Calculated properties

Crystal	Space group	Case	Theory	Result
zircon-type SmAsO4	-	conduction-band electrons	HSE	peak relaxation-time-normalized power factor at 900 K with S at least 100 μV K⁻¹ in absolute value 14 ×10¹⁰ W/(m K² s)
ZrGeO4	I41/a	electrons	r2SCAN+SOC	maximum PF/τ at 300 K 23 ×10¹⁰ W/(m K² s); maximum PF/τ at 600 K 41 ×10¹⁰ W/(m K² s); maximum PF/τ at 900 K 47 ×10¹⁰ W/(m K² s)
SiO2	P6_222	hole transport	HSE06+SOC	maximum PF/τ at 300 K 31 ×10¹⁰ W/(m K² s); maximum PF/τ at 600 K 42 ×10¹⁰ W/(m K² s); maximum PF/τ at 900 K 45 ×10¹⁰ W/(m K² s)
Sr2NBr	R-3m	conduction-band electrons	r2SCAN+SOC	maximum PF/τ at 300 K 11 ×10¹⁰ W/(m K² s); maximum PF/τ at 600 K 34 ×10¹⁰ W/(m K² s); maximum PF/τ at 900 K 62 ×10¹⁰ W/(m K² s)